Calculated properties

With r2SCAN meta-GGA, we obtain for orthorhombic intermetallic MgLaZn2In (F222) a DOS near EF (about ±0.4 eV) of 0.498 states/eV per atom.
With EV93, we obtain for NiCu2Al2 (R3m) a DOS near EF (about ±0.4 eV) of 0.501 states/eV per atom.